When an O vacancy with added NH near the interface of amorphous SiO2 on amorphous InGaZnO4 (0.3 Å into the amorphous SiO2 from interface 1) is calculated with HSE06 (remark: one site in one model; a nearby site is lower; a lower state of another sort isn't counted; not checked against measurements), the binding energy (positive if bound) relative to a free NH radical (Fermi level at the CBM of amorphous InGaZnO4) is 5.77 eV.